Calculated properties

We ran r2SCAN on Zn6Te5Se [I222] and found that its atomic volume is 25.0 Å³ per atom.

When MoWB [P4/mbm] is calculated with PBEsol, the atomic volume is 12.0 Å³ per atom.

We ran SevenNet-0 (machine-learned potential) on HfNbMn2 [P4/mmm] and found that its ΔE<sub>f</sub> is -0.18 eV atom⁻¹.

We ran HSE06 on Ti4CrMoCo2 [P4/mmm] and found that its electronic DOS in a window of about ±0.2 eV centered on the Fermi energy is 0.444 states/eV per atom, its spin polarization near the Fermi level is 5.83 % and its maximum local spin moment is 3.235 Bohr magnetons.

When NbNi2Si [Fm-3m] is calculated with r2SCAN (remark: doubtful: two programs disagree under PBEsol), the optical reflectance for 589 nm light is 41.75 %, the refractive index at a wavelength of 589 nm is 3.739, the optical constant k at λ = 589 nm is 1.794 and the optical constant k at λ = 193 nm is 2.105.

We ran r2SCAN+rVV10 on FeNb<sub>6</sub>Sb<sub>2</sub> [P-62m] (cell parameters taken from Nb<sub>6</sub>FeBi<sub>2</sub>) and found that its electronic DOS in a window of about ±0.2 eV centered on the Fermi energy is 0.670 states/eV per atom.

When GdSH [P4/nmm] is calculated with PBEsol, the atomic volume is 15.2 Å³ per atom.

When Ir<sub>3</sub>FeZr<sub>4</sub> [I4/mmm] is calculated with HSE06, the electronic DOS in a window of about ±0.2 eV centered on the Fermi energy is 0.361 states/eV per atom, the spin polarization near the Fermi level is 5.80 % and the maximum local spin moment is 2.609 Bohr magnetons.

We ran r2SCAN on VTa<sub>2</sub>TiC<sub>3</sub> [R3m] and found that its a is 3.074 Å, its c-axis lattice parameter is 29.73 Å, its density ρ is 10.17 g/cm³ and its mean nearest-neighbour distance is 2.129 Å.

We ran SevenNet-0 (machine-learned potential) on Pt<sub>4</sub>ZrHfLi<sub>2</sub>La<sub>2</sub> [C222] and found that its bulk modulus B is 82 GPa.

We ran PBEsol on Au2Zn2F7 [C2/m] (remark: without LO-TO splitting) and found that its maximum zone-center phonon frequency (no LO-TO splitting) is 560 1/cm.

We ran vdW-DF-cx on MnAl6 [Cmcm] (+1.2% shear strain between [001] and [100]) and found that its electronic DOS in a window of about ±0.4 eV centered on the Fermi energy is 0.333 states/eV per atom.

We ran SevenNet-l3i5 (machine-learned potential) on GaNaPH [P6<sub>3</sub>mc] (remark: without LO-TO splitting) and found that its maximum zone-center phonon frequency (no LO-TO splitting) is 1482 1/cm.

When GeSiO4 [C2221] (+0.5% biaxial strain in the (010) plane) is calculated with PBEsol, the wavenumber of the lowest-lying optical phonon at the Brillouin zone centre (negative if imaginary) is 62.40 1/cm, the direction-averaged optical dielectric constant is 2.567 and the mean long-wavelength refractive index is 1.602.

We ran rigid-ion Morse (force field) on TiZr<sub>3</sub>O<sub>8</sub> [I-42m] (under biaxial strain of +1.6% in the (001) plane) and found that its energy relative to the unstrained structure is 10.71 meV/atom and its mean in-plane stress σ<sub>∥</sub> (positive = tensile) is 9.296 GPa.

When BaOsGeO6 [P-31m] is calculated with TM, the electronic DOS in a window of about ±0.4 eV centered on the Fermi energy is 0.809 states/eV per atom.